Simulation summary

LaTaSi3 (P63/mmc), (11-20) surface, 9.3 Å film by HSE06 => vacuum work function 4.35 eV
AlTaB(0 0 1) surface (Cmcm), 7.7 Å thick by r2SCAN => vacuum work function 4.12 eV
NbO2(0 1 0) surface (P-1), 8.6 Å thick by r2SCAN (remark: doubtful) => vacuum work function 4.63 eV
SnTa4C2P(11-20) surface (P-6m2), 8.1 Å thick by HSE06 => vacuum work function 4.22 eV
WCoP2(11-20) surface (P6_3/mmc), 6.5 Å thick by optB86b-vdW => vacuum work function 5.16 eV
Al2Ta4CN(11-20) surface (P-3m1), 4.5 Å thick by r2SCAN+SOC => vacuum work function 3.82 eV
Rh8Ti, slab model of the (110) surface, approximately 11 Å thick, {100} in cubic notation, with platinum replacing the outermost rhodium by HISS => vacuum work function 5.26 eV
Sn3TiSr(11-20) surface (P6_3/mmc), 6.9 Å thick by HSE06 => vacuum work function 4.17 eV
TiV6Mo5, (010) film, about 13 Å thick ({110} on the underlying cubic axes), with W for the outermost V by r2SCAN => vacuum work function 4.91 eV
RhMoTaTi(1 1 0) surface (F-43m), 11.1 Å thick by PBEsol => vacuum work function 4.64 eV
TaZr3Se8, P_Se defect (site 4 of 4) in a sheet, dopant: P, 4.17% by PBEsol => vacuum work function 5.16 eV
BiSnAu2In(0 1 0) surface (C2/m), 8.9 Å thick by HSE06 => vacuum work function 4.25 eV
Al4Si(1 1 0) surface (I4/m), 13.2 Å thick by LDA => vacuum work function 4.31 eV
InPt2Sc, slab model of the (110) surface, roughly 7 Å in thickness, outermost In sites occupied by Cd by r2SCAN (remark: doubtful) => vacuum work function 4.49 eV
CuRhZrSi2(1 0 0) surface (I-4m2), 5.6 Å thick by r2SCAN+SOC => vacuum work function 4.46 eV
HfZrMo, (100) film, about 8 Å thick, with Nb for the outermost Zr by LDA => vacuum work function 3.35 eV
RhIr2Fe(1 0 0) surface (I-4m2), 5.6 Å thick by optB88-vdW => vacuum work function 5.06 eV
MoPt5 (P-62m), (10-10) surface, 12.4 Å film by r2SCAN => vacuum work function 5.32 eV
BiY3Te2(0 1 0) surface (C2/m), 13.0 Å thick by MS-B86bl => vacuum work function 2.72 eV
Nb2Se3, Ta_Nb defect (site 1 of 2) in a sheet, substitution level 1/14 by PBEsol (remark: doubtful) => vacuum work function 5.13 eV
NbHf3VC5(0 1 0) surface (Imm2), 6.7 Å thick by MGGAC => vacuum work function 3.70 eV
CsF2(0 0 1) surface (I4/mmm), 17.8 Å thick by r2SCAN+SOC => vacuum work function 7.17 eV
Ni2PdSc3(1 1 0) surface (P4/mmm), 6.7 Å thick by HSE06 => vacuum work function 3.59 eV
Ta2ZrHfSi2(1 0 0) surface (I4mm), 3.8 Å thick by BEEF-vdW => vacuum work function 4.14 eV
FeRh2Ge, (100) film, about 8 Å thick (on the ordered crystal's own axes), with Mn for the outermost Fe by HSE12 => vacuum work function 4.39 eV
Co2Ir3Ru2(1 0 0) surface (C2/m), 13.0 Å thick by vdW-DF2 => vacuum work function 4.76 eV
WHfN(11-20) surface (P3m1), 7.8 Å thick by r2SCAN => vacuum work function 3.34 eV
η-Sn4Au(0 1 0) surface (Ccce), 17.6 Å thick by HSEsol => vacuum work function 4.18 eV
Ni2RhRu(1 0 0) surface (I-4m2), 7.2 Å thick by mTASK => vacuum work function 4.46 eV
RbKN4 (C2/m), (010) surface, 6.7 Å film by SOGGA => vacuum work function 1.30 eV
C40 VSi2 (P6222), (11-20) surface, 5.3 Å film by r2SCAN => vacuum work function 4.37 eV [lab value: VSi2 (P6222): work function 3.2 eV (298 K)]
CuSc2Se(0 0 1) surface (Cmcm), 11.6 Å thick by HSE06 => vacuum work function 3.22 eV